Compound  Symmetry  System  Theory  Remark  Result
HgMgSe2  R3m  -  r²SCAN  -  softest optical mode frequency at q = 0 (negative if unstable) 33.17 cm-1
TlTaF6  R-3  -  DD-r²SCANH  -  calculated smallest direct gap 8.505 eV
Sc4Pt3In  R-3m  -  GGA-PBEsol  -  elastic tensor component C<sub>33</sub> 195.8 GPa; elastic tensor component C<sub>44</sub> 23.03 GPa; isotropic Poisson ratio (VRH) 0.377; v<sub>L</sub> (polycrystal) 4.161 km s⁻¹; polycrystalline shear wave velocity 1.847 km s⁻¹; Debye temperature from elastic constants 235.4 K
tetragonal magnesium silver phosphide MgAg<sub>5</sub>P  P4/mmm, no. 123  -  WC  -  calculated energy gap 0.00 eV
Y2Si2O7  C2/m  on the lattice of La2Si2O7  HSE  -  calculated energy gap 5.84 eV
tetragonal Ti-Pt-Al compound TiPt<sub>2</sub>Al  P4/mmm, no. 123  biaxially strained by -3% in the (001) plane, cell otherwise fixed  PET-MAD-S 1.6 (machine-learned potential)  -  E<sub>strained</sub> − E<sub>unstrained</sub> 36.88 meV/atom; mean in-plane stress (negative in compression) -14.42 GPa
rhombohedral titanium nitride bromide  R-3m, no. 166  +1.5% (0001) biaxial strain  r²SCAN+rVV10  -  calculated energy gap 0.81 eV
TiHf2TaSi4  Pmmm  +1.5% uniaxial strain along [100], other dimensions held  optB88-vdW  -  average DOS within approximately ±0.2 eV of the Fermi level 0.520 states/eV per atom
tetragonal lanthanum niobium sulfide LaNbS<sub>4</sub>  I4<sub>1</sub>/a, no. 88  -  r²SCAN  -  hole effective mass (harmonic mean over directions) 1.134 m₀
Cs2LuInI6  I4/mmm  -  r²SCANh  -  calculated energy gap 3.34 eV
orthorhombic Mn-Pd-Au compound MnPd<sub>3</sub>Au<sub>4</sub>  Immm, no. 71  -  GGA-PBEsol  -  average DOS within approximately ±0.2 eV of the Fermi level 0.378 states/eV per atom; spin polarization ratio near the Fermi energy -31.32 %; largest single-site spin moment (m<sub>max</sub>) 3.924 μB
trigonal In<sub>2</sub>Ge<sub>2</sub>O<sub>5</sub>  P-3m1, no. 164  -  r²SCAN+rVV10  -  calculated smallest direct gap 0.605 eV
tetragonal InK<sub>2</sub>Br<sub>4</sub>Cl  I4mm, no. 107  -  HSE  -  volume 37.2 A^3/atom
tetragonal Ni-Co-Sn compound Ni<sub>5</sub>Co<sub>2</sub>Sn  I4/mmm, no. 139  -  HSE  -  enthalpy of formation -0.14 eV/atom
SrAgAl3Ga3  P4mm  -0.5% biaxial strain in the (100) plane  GGA-PBEsol  -  volume 19.9 A^3/atom
triclinic lanthanum gallium iron oxide La<sub>4</sub>Ga<sub>3</sub>FeO<sub>12</sub>  P-1, no. 2  -  r²SCAN+rVV10  -  largest single-site spin moment (m<sub>max</sub>) 4.022 μB
trigonal magnesium lead chloride Mg<sub>2</sub>PbCl<sub>6</sub>  P-31m, no. 162  -1.5% (0001) biaxial strain  HSE  -  electron effective mass m* 0.85 m₀
Sc2AlCo3  R-3m  -  SevenNet-l3i5 (machine-learned potential)  -  incompressibility 127 GPa
tetragonal FeZrBC  P4/nmm, no. 129  -  PBEsol+DMFT  not the ground state  largest lasting magnetic moment of any d shell in the paramagnetic regime 0.826 μB; largest instantaneous d-shell magnetic moment 1.895 μB; quasiparticle mass renormalisation 2.056
SrTiF6  Fm-3m  -  DFT-LDA  doubtful  electron effective mass m* 5.16 m₀
KIrS2  P63/mmc  -  SCAN  -  volume 19.7 A^3/atom
UMo6S8  R-3  +3% biaxial strain in the (10-10) plane  GGA-PBEsol  -  magnetic moment per atom 0.13 μB/atom
Ba2Ca2ZnCu  Amm2  -  PET-OMat-S (machine-learned potential)  -  volume 37.4 A^3/atom
cubic cesium indium bismuth bromide Cs<sub>2</sub>InBiBr<sub>6</sub>  Fm-3m, no. 225  -  r²SCAN  -  hole effective mass (harmonic mean over directions) 0.079 m₀
tetragonal ordered SnS<sub>0.25</sub>Se<sub>0.5</sub>Te<sub>0.25</sub>  P4/mmm, no. 123  -  GGA-PBEsol  -  polycrystalline shear modulus in the Voigt-Reuss-Hill approximation 27.91 GPa; Hill Young's modulus E<sub>H</sub> 71.41 GPa; elastic tensor component C<sub>11</sub> 89.31 GPa; elastic tensor component C<sub>12</sub> 60.43 GPa; elastic tensor component C<sub>13</sub> 10.50 GPa; elastic tensor component C<sub>33</sub> 144.5 GPa
trigonal Nb<sub>2</sub>MnS<sub>4</sub>Se<sub>2</sub>  P3m1, no. 156  alternating spin-up and spin-down (10-10) planes  rVV10  -  ρ 4.699 g/cm^3; average nearest-neighbor distance 2.492 Å
tetragonal V-W-Pd compound V<sub>5</sub>W<sub>3</sub>Pd<sub>4</sub>  I4mm, no. 107  ordered I4mm structure with 67% unlike-atom pairs  HSE  doubtful: it includes the strain energy of another functional's geometry  ΔE relative to the I4mm ordered structure (50% unlike pairs) -42.93 meV/atom
monoclinic Pd-Au compound Pd<sub>5</sub>Au  C2/m, no. 12  -  DFT-LDA  -  average DOS within approximately ±0.2 eV of the Fermi level 1.855 states/eV per atom
hexagonal barium scandium aluminum oxide BaSc<sub>2</sub>Al<sub>2</sub>O<sub>7</sub>  P6<sub>3</sub>/m, no. 176  external pressure of 4.5 GPa  GGA-PBEsol  -  incompressibility 157 GPa
cubic metallic silver  Fm-3m, no. 225  -1.5% (111) biaxial strain  LAK  doubtful: the k-mesh, or the interpolation on it, may be too coarse  E<sub>strained</sub> − E<sub>unstrained</sub> 4.887 meV/atom; mean in-plane stress (negative in compression) -2.302 GPa
tetragonal ordered Si<sub>0.5</sub>Ge<sub>0.5</sub>O<sub>2</sub>  I-4, no. 82  strained +3.6% in shear between [100] and [001]  HSEsol  -  electron effective mass m* 0.53 m₀
LaVSe4  I41/a  -  r²SCAN  -  elastic tensor component C<sub>13</sub> 44.14 GPa; elastic tensor component C<sub>33</sub> 71.14 GPa; elastic tensor component C<sub>44</sub> 15.85 GPa; isotropic Poisson ratio (VRH) 0.383; v<sub>L</sub> (polycrystal) 3.794 km s⁻¹; polycrystalline shear wave velocity 1.650 km s⁻¹